Simulation summary

[HSE06] wurtzite ZnO (P63mc), Ni on Zn's site, charge 0, spin 1, about Cs symmetry, nucleus: Zn with 4 O at 1.97 to 1.98 Å, 3.28 Å from the atom with the most spin, mean of 2 alike: ⁶⁷Zn quadrupolar coupling constant CQ = 1.72 MHz, EFG asymmetry parameter η = 0.46, atomic spin population (Voronoi partitioning) = -0.001 electrons